Computed values

Q: What does LAK on r2SCAN geometries give for a Zn atom (bonded to 4 O; 3.11 Å from the defect) at an O vacancy holding one H (charge -1; as H on metal; the missing O was bonded to 2 In and 1 Ga; nearest metals Ga at 1.9 Å, In at 2.0 Å, In at 3.1 Å, Zn at 3.1 Å and In at 3.8 Å) in amorphous InGaZnO4 of low density (4.75 g/cm³) (remark: such values missed their lab check; a learned potential made the glass; it may ionize in a larger cell; metals trap two of the electrons, and in HSE06 such forms are almost never as stable as charge +1; the sign means little, as η is near 1)?
A: The ⁶⁷Zn C_Q is 22.3 MHz.